- BaFeRhO6 in P312, no. 149: r2SCAN+U rms vibrational amplitude of barium along a single axis at T = 298 K 0.098 Å, rms vibrational amplitude of iron along a single axis at T = 298 K 0.076 Å, rms vibrational amplitude of rhodium along a single axis at T = 298 K 0.074 Å, rms vibrational amplitude of oxygen along a single axis at T = 298 K 0.100 Å
- MgZn6V12O24 in P1, no. 1: r2SCAN+U shifted to the HSE06 gap threshold energy for direct absorption of 10 per micrometer 1.94 eV, direct contribution to the absorption coefficient at 589 nm 17 per μm
- TmIn3(100)/NbAs(001) interface: r2SCAN+rVV10 (remark: the work of separation and contact potential missed their lab checks) ideal work of separation 1.54 J/m^2, work function of TmIn3 minus that of NbAs -0.77 eV
- 1T-stannic sulfide: r2SCAN+rVV10 and r2SCAN polaron effective mass m_p* (holes) 1.6 m_0
- Zr3Co8Cu in R3m, no. 160: r2SCAN+SOC MAE/V 0.39 MJ/m³, magnetic anisotropy energy (MAE) 0.049 meV per magnetic atom, anisotropy field 1.4 T, κ (magnetic hardness) 1.01, BH_max limit 97 kJ/m³
- BaRh(PO4)2 in C2/m: r2SCAN stiffness constant D in the magnon dispersion E = Dq² 128 meV Å², micromagnetic exchange stiffness 0.32 pJ/m
- Ga2Sn2S5 in Pna2_1, no. 33, on the r2SCAN structure: G0W0 and the Wannier-Mott model, for the lowest exciton, which may be dark or indirect (remark: with the binding by the Wannier–Mott model) calculated optical band gap 2.58 eV; vs lab value: Ga2Sn2S5 (orthorhombic): band gap 2.02 eV
- Eu3Sc2O7 in Cmc2_1, no. 36: r2SCAN average Bader volume per Eu atom 16.3 Å^3, average Bader volume per Sc atom 8.2 Å^3, average Bader volume per O atom 14.0 Å^3
- Ba12PtAg6 in R-3: r2SCAN magnetization M 0.0 μ_B/atom
- Cs2AgCrBr6 in Fm-3m, no. 225: r2SCAN+SOC m_orb(Br) for M ∥ c 0.002 μB, Br orbital magnetic moment (spin quantization axis along a) 0.002 μB
- Y3CuGeS7 in P6_3, no. 173, electron carriers: r2SCAN+SOC maximum PF/τ at 300 K 14 ×10¹⁰ W/(m K² s), maximum PF/τ at 600 K 28 ×10¹⁰ W/(m K² s)
- FeV4O12 in P1: r2SCAN+U formation energy from the elements -2.1 eV/atom